DFT results

* trigonal TiTaSi (P31m), neutral Ta-on-Ti antisite (Ta_Ti), 27-atom simulation cell, with respect to the elemental phases: r2SCAN formation energy 0.77 eV
* monoclinic Fe₃Si₄ (C2/m), (001) slab, 8.9 Å slab: r2SCAN (remark: doubtful: it includes the strain energy of another functional's geometry) surface energy 1.63 J/m²
* rhombohedral SrMgSc₂Au₄ (R3̄m), Hf dopant on a Sc site (Hf_Sc), 1 out of 8: PBEsol density of states within about 0.4 eV of the Fermi level 0.611 states/eV per atom
* silicon phosphide, neutral P-on-Si antisite (P_Si) in a sheet, periodic cell with 64 atoms: PBEsol work function 4.31 eV
* orthorhombic ordered HgS₀.₂₅Se₀.₇₅ (Pmn2₁), As dopant on a Se site (As_Se) (site 1 of 2), 1 out of 12: vdW-DF2 (remark: doubtful) net spin moment of the cell 0.495 μB, largest spin moment on one atom 0.109 μB
* monoclinic In₃GaAl₈As₁₂ (Cm): LDA electron effective mass 0.07 electron masses
* trigonal ordered Mg₀.₆₂₅Zn₀.₃₇₅O (P3m1), Ca dopant on a Mg site (Ca_Mg) (site 1 of 5), 1 out of 15: HSE06 calculated widest gap near the Fermi level 3.453 eV, calculated gap between filled and empty levels 3.453 eV
* rhombohedral germanium monosulfide (R3m), P dopant on a S site (P_S), 1 out of 16: MACE-MPA-0 (machine-learned potential) substitution energy 0.68 eV
* C14 YRu₂, (101̄0) slab, 13.5 Å slab: PBEsol work function 3.11 eV
* monoclinic Fe₅CoGe₆ (P2/m), neutral Ge vacancy (V_Ge) (next to 2 Co and 4 Fe), 24-atom simulation cell, with respect to the elemental phases: r2SCAN+rVV10 (remark: doubtful: it includes the strain energy of another functional's geometry) formation energy 1.47 eV
* NiAs-type IrSn (P6₃/mmc): PBEsol+SOC density of states within about 0.2 eV of the Fermi level 0.445 states/eV per atom, mean Fermi velocity 6.901 10⁵ m/s
* Y6TaNbO14 (C2): RS-DDH calculated band gap 5.11 eV